When AlH(CH3)F(a) → AlHF(a) + CH3(a), IrAl(110), Al/Ir termination is calculated with harmonic transition-state theory on optB88-vdW//rev-vdW-DF2 (remark: the same calculation in rev-vdW-DF2 missed its lab check on barriers), the common logarithm of the reaction probability per molecule striking the surface from the gas at 300 °C is 0.0.

We ran HSE06 ΔSCF on r2SCAN+rVV10 geometries on a C atom (in C4H9AlO; bonded to O and 2 C) of the adsorbed product of the step O-AlMe(OiPr)* + H → O-AlMe(OCMe2)* + H2 (earlier: AlMe2(OiPr) monomer binds at O-H and loses Me as CH4) on α-cristobalite SiO2 (101) with silanol number αOH = 4.9 nm⁻² (single silanols) (coverage 0.61 per nm²) (remark: not checked against measurements; the product may have lower forms; about the mean of a spin-split line) and found that its shift in carbon 1s binding energy from that of carbon bonded to H, O and 2 C in an isolated AlMe2(OiPr) molecule is -0.50 eV.